Within r²SCAN on r²SCAN+rVV10 geometries, a surface Ta atom (bonded to 5 N, and to N of the adsorbate; 0.5 Å below the adsorbate-free surface's top heavy atom) beside reacted SiMe3(NMe2) (split into C3H9Si (on N) and C2H6N (on Ta)) on clean c-TaN(100) with a distorted structure (adsorption density 0.65 nm⁻²) (remark: the thin slab distorts; the surface is metastable, as it has a lower form; other products may be lower) is found to have a Ta Bader charge (ground state) of 1.91 e and an atoms-in-molecules (AIM) charge on Ta with the core vacancy present and its charge counted of 1.38 e.
A Ta atom (in CH3Cl3Ta; bonded to C and 3 Cl, and to 2 O of the surface) of the adsorbed product of the step O-TaCl4* + AlMe3 → O-TaMeCl3* + AlMe2Cl (earlier: TaCl5 binds at O-H and loses Cl as HCl) on low-cristobalite SiO2 (101) facet terminated by single silanols at 4.9/nm² (adsorption density 0.61 nm⁻²) was studied in r²SCAN on r²SCAN+rVV10 geometries (remark: the product may have lower forms), where its Ta Bader charge (ground state) equals 2.59 e, its atoms-in-molecules (AIM) charge on Ta with the core vacancy present and its charge counted equals 2.32 e and its Bader electrons gained by the adsorbate upon core-hole creation (overestimates the charge transfer) equals 0.34.